Computed values

When B on Si's site next to a vacancy of C in 4H-SiC in P63mc (in its lowest form at each charge) is calculated with DD-r2SCAN (remark: not checked against measurements), the V_rel (q = +1, EF = VBM) is -6.4 Å³, the Ω_rel for q = +1 with EF at the conduction-band minimum is -5.9 Å³, the linear strain dependence of the formation energy under in-plane biaxial tension on (001), defect charge +1, Fermi level pinned at the valence band edge is 282 meV/% and the formation energy change per unit tensile strain under [100] uniaxial stress, q = +1, EF at the valence band maximum is 112 meV/%. We ran HSE06 on the point defect Cl_i in wurtzite aluminum nitride in #186 (ground-state configuration along the migration path) (remark: not checked against measurements) and found that its V_rel (q = +1, EF = VBM) is 16.6 Å³ and its Ω_rel for q = +1 with EF at the conduction-band minimum is 23.6 Å³. We ran HSE06 on interstitial B in diamond-cubic Ge in Fd-3m (in the lowest form on its migration path) (remark: a rival form or path lies close; the same calculation in r2SCAN missed its lab check) and found that its V_rel (q = +1, EF = VBM) is 18.2 Å³ and its Ω_rel for q = +1 with EF at the conduction-band minimum is 26.3 Å³. When the point defect Al_Ti in alpha-titanium in #194 is calculated with r2SCAN (remark: the same calculation in PBEsol missed its lab check), the Ω_rel is -2.4 Å³, the dE_f/dε for biaxial strain in the (001) plane, tension positive is 36 meV/% and the dE_f/dε (uniaxial stress ∥ [100], tensile ε > 0) is 11 meV/%.